Computed values

We ran BEEF-vdW on a neutral tantalum vacancy (V_Ta) in Mg₅Ta₃N₈ (R-3m, no. 166) (32-site supercell, all Δμ = 0 relative to the elemental phases) (remark: doubtful: it includes the strain energy of another functional's geometry) and found that its ΔE_f is 7.9 eV.
When a neutral zirconium vacancy (V_Zr) (site 2 of 2) in Hf₃Zr₂S₉Se (P3m1, no. 156) (45-site supercell, all Δμ = 0 relative to the elemental phases) is calculated with optB88-vdW (remark: doubtful: it includes the strain energy of another functional's geometry), the ΔE_f is 7.5 eV.
When a neutral Pb vacancy (site 3 of 4) in Pb7SnSe8 (P-1) (32-atom cell, from the pure elements) is calculated with AM05 (remark: doubtful: it includes the strain energy of another functional's geometry), the ΔE_f is 1.8 eV.
We ran HSE on a neutral Cu interstitial in Zn3InFeO6 (R3m) (33-atom cell, from the pure elements) (remark: not the ground state; doubtful: it includes the strain energy of another functional's geometry) and found that its ΔE_f is 4.2 eV.
We ran LAK on neutral oxygen in an interstitial position (Oᵢ) in ScHf₆N₈ (Fm-3m, no. 225) (30-site supercell, all Δμ = 0 relative to the elemental phases) (remark: doubtful: it includes the strain energy of another functional's geometry) and found that its ΔE_f is 1.0 eV.
We ran r²SCAN on a neutral germanium vacancy (V_Ge) in Zr₂RuGe₂ (P4/mbm, no. 127) (30-site supercell, all Δμ = 0 relative to the elemental phases) and found that its ΔE_f is 3.3 eV.
When neutral aluminum on the gallium site (Al_Ga) (site 2 of 2) in Ga₄Al₃As₇ (R3, no. 146) (42-site supercell, all Δμ = 0 relative to the elemental phases) is calculated with r²SCAN, the ΔE_f is -0.4 eV.
We ran SG4 on a neutral carbon vacancy (V_C) (site 2 of 4) in TaNb₆MoC₄ (P3m1, no. 156) (48-site supercell, all Δμ = 0 relative to the elemental phases) (remark: doubtful: it includes the strain energy of another functional's geometry) and found that its ΔE_f is 3.2 eV.
We ran HSE on a neutral Rh-on-Pd antisite (site 2 of 3) in Ca4RhPd3 (P4/mmm) (32-atom cell, from the pure elements) (remark: doubtful: it includes the strain energy of another functional's geometry) and found that its ΔE_f is 0.7 eV.
When neutral ruthenium on the magnesium site (Ru_Mg) in MgVRuCo (F-43m, no. 216) (32-site supercell, all Δμ = 0 relative to the elemental phases) is calculated with r²SCAN, the ΔE_f is 0.7 eV.
We ran HSE on a neutral tantalum vacancy (V_Ta) (site 2 of 2) in Ta₃Mo₅ (P4/mmm, no. 123) (32-atom host supercell, Ta-rich regime) (remark: doubtful: it includes the strain energy of another functional's geometry) and found that its ΔE_f is 5.6 eV.
We ran GGA-PBEsol on a neutral Cd vacancy (site 2 of 3) in Cd3Hg2Te5 (Cm) (30-atom cell, from the pure elements) (remark: doubtful) and found that its ΔE_f is 2.1 eV.
When a neutral oxygen vacancy (V_O) (site 1 of 2) in La₂IrRhP₂O₂ (P-4m2, no. 115) (32-site supercell, all Δμ = 0 relative to the elemental phases) is calculated with r²SCAN, the ΔE_f is 5.8 eV.
When neutral silicon on the hafnium site (Si_Hf) in HfCoSi (Pnma, no. 62) (24-site supercell, all Δμ = 0 relative to the elemental phases) is calculated with GGA-PBEsol, the ΔE_f is 3.0 eV.
We ran r²SCAN on a neutral silicon vacancy (V_Si) (site 3 of 3) in La₂TiIr₃Si₄ (P-4m2, no. 115) (30-site supercell, all Δμ = 0 relative to the elemental phases) and found that its ΔE_f is 2.6 eV.
We ran LDA on neutral oxygen in an interstitial position (Oᵢ) in La₇Bi₂SbN₂ (I4/mmm, no. 139) (24-site supercell, all Δμ = 0 relative to the elemental phases) (remark: doubtful: it includes the strain energy of another functional's geometry) and found that its ΔE_f is -4.3 eV.